formula  space group  functional  Ge–neighbour distance averaged over the 7 closest atoms [Å]
ordered Ir2Si0.5Ge0.5  Pmn2_1, #31  r²SCAN  2.518